Ba3B6O11F2 in P2_1 by r2SCAN => highest polar longitudinal optical phonon frequency 1411 cm⁻¹
P2Te4O13 in P21/c by r2SCAN and r2SCAN+rVV10 => highest polar longitudinal optical phonon frequency 1192 cm⁻¹
BaZrGe2O7 in C2 by r2SCAN => highest polar longitudinal optical phonon frequency 872 cm⁻¹
AgCrS2 in R3m by r2SCAN and PBEsol+U => highest polar longitudinal optical phonon frequency 390 cm⁻¹